{"formula": "Ba4Bi2Se (barium bismuth selenide)", "sg": "#139", "xc": "MACE-MPA-0+D3(BJ) (machine-learned potential)", "bulk modulus [GPa]": 26}
{"formula": "SrCuCl4 (strontium copper chloride)", "sg": "#140", "xc": "PBEsol+DMFT", "remark": "doubtful: the run may have ended in a false, metastable or unconverged electronic or spin state", "calculated band gap [eV]": 2.54}